Calculated properties

ordered Sn0.5Ge0.5C (space group Cm), under biaxial strain of +1% in the (001) plane, other dimensions fixed / optB88-vdW / hole mass (harmonic mean over directions): 0.361 m_e
Cs2ClBr (space group P4/mmm), +3% biaxial strain in the (001) plane / PBEsol+D3(BJ) / hole mass (harmonic mean over directions): 0.941 m_e / energy relative to the unstrained cell: 7.375 meV/atom / mean in-plane stress, positive in tension: 1.187 GPa
NaLaHf2O6 (space group P4/mmm), on the lattice of NaLaTi2O6 / TPSS (remark: doubtful) / hole mass (harmonic mean over directions): 0.752 m_e
ordered Al0.5Ga0.5BN2 (space group Amm2), under uniaxial strain of +2% in the [001] direction / r2SCAN / hole mass (harmonic mean over directions): 0.618 m_e / energy relative to the unstrained cell: 4.421 meV/atom / uniaxial stress, positive in tension: 8.880 GPa
ordered GaSe0.75S0.25 (space group P3m1) / PBE+D3(BJ) / hole mass (harmonic mean over directions): 0.263 m_e
HfSnO4 (space group I4_1md), 15 GPa / LDA / hole mass (harmonic mean over directions): 1.609 m_e
CaPbZr2O6 (space group Pmm2), 2.5 GPa / LDA (remark: doubtful) / hole mass (harmonic mean over directions): 2.183 m_e
HgMg7S6Se2 (space group Cm) / PBE / hole mass (harmonic mean over directions): 0.720 m_e
ordered ZnSe0.6Te0.4 (space group Imm2) / PBE+D3(BJ) / hole mass (harmonic mean over directions): 0.393 m_e
carbon dioxide (CO2) (space group I-4m2) / LDA / hole mass (harmonic mean over directions): 2.012 m_e
18R-zinc sulfide (space group R3m) / PBEsol / hole mass (harmonic mean over directions): 0.385 m_e [experimental value: ZnS (phase not stated): hole mass = 0.58 m_e]
rutile titanium dioxide (space group P4_2/mnm), 12 GPa / GFN1-xTB (tight binding) / hole mass (harmonic mean over directions): 0.805 m_e [experimental value: TiO2 (anatase, I41/amd) at ambient pressure: hole mass = 0.8 m_e (298 K)]
Ge2Sc2O5 (space group P-3m1) / rev-vdW-DF2 (remark: doubtful) / hole mass (harmonic mean over directions): 1.822 m_e
Sc3Al2InN6 (space group Pmm2) / vdW-DF2 / hole mass (harmonic mean over directions): 0.473 m_e
aluminum niobate (AlNbO4) (space group P2_1/c) / PBE / hole mass (harmonic mean over directions): 1.594 m_e
InGa2P3 (space group I-4m2), +4.5% shear strain between [100] and [001] / GLLB-SC / hole mass (harmonic mean over directions): 0.252 m_e
Cs2KInI6 (space group Fm-3m), -2.4% (001) biaxial strain / PBEsol (remark: doubtful) / hole mass (harmonic mean over directions): 0.993 m_e
ZnSnGe2O4 (space group Cm) / LDA / hole mass (harmonic mean over directions): 1.469 m_e
ordered Sn0.5Ge1.5SiN4 (space group Pm), under +1.5% shear between [001] and [010] / PBE+D3 (remark: doubtful) / hole mass (harmonic mean over directions): 1.483 m_e
ordered Ge2.5Si0.5N4 (space group R-3m) / r2SCAN / hole mass (harmonic mean over directions): 0.771 m_e
Ge2Sc2Te5 (space group Cm) / PBE / hole mass (harmonic mean over directions): 0.268 m_e
YScGaN3 (space group Pm) / r2SCAN / hole mass (harmonic mean over directions): 0.593 m_e
Si2GeN4 (space group P2_1/m), under uniaxial strain of +2% in the [010] direction / PBE+D3(BJ) / hole mass (harmonic mean over directions): 1.095 m_e
GeSi5C6 (space group P31m), +1% (10-10) biaxial strain / LDA / hole mass (harmonic mean over directions): 0.685 m_e / energy relative to the unstrained cell: 3.610 meV/atom / mean in-plane stress, positive in tension: 5.532 GPa
SiH (space group P-3m1), -2% biaxial strain in the (0001) plane / r²SCAN+D3(BJ) (remark: doubtful) / hole mass (harmonic mean over directions): 0.291 m_e
Hf2ZrS6, free-standing 2D crystal, biaxially strained in plane by -2% / PBEsol / hole mass (harmonic mean over directions): 0.228 m_e / mean in-plane stress, positive in tension: -2.134 N/m
Mo4S3Te5 (space group Cm), -3.6% uniaxial strain along [010] / optB88-vdW / hole mass (harmonic mean over directions): 1.146 m_e
ordered PbZr0.5Hf0.5O3 (space group R3m), under uniaxial strain of +0.8% in the [0001] direction / WC / hole mass (harmonic mean over directions): 0.894 m_e
ordered SnS0.5Te0.25Se0.25 (space group Pm), -2.4% (001) biaxial strain / optB88-vdW / hole mass (harmonic mean over directions): 0.446 m_e
ordered Ga0.4Al0.6P0.6As0.4 (space group Cm), -1.5% (100) biaxial strain / PBE / hole mass (harmonic mean over directions): 0.246 m_e / energy relative to the unstrained cell: 4.993 meV/atom / mean in-plane stress, positive in tension: -2.420 GPa
Cu2InAlO4 (space group P2/m) / PBEsol+U (remark: doubtful) / hole mass (harmonic mean over directions): 1.335 m_e
GaYN2 (space group Cm) / PBEsol / hole mass (harmonic mean over directions): 1.773 m_e